According to PBE+D3(BJ), Mo2S3Te [Imm2, #44] (ε_biax = +0.75% in the (010) plane) has a maximum first-shell bond length around tellurium of 2.699 Å and a (010) out-of-plane strain of -0.331 %.
According to rVV10, Mo4Se3Te5 [Pm, #6] ([010] axis strained uniaxially by +1%) has a maximum first-shell bond length around tellurium of 2.839 Å and an avg. transverse strain ε_T of -0.401 %.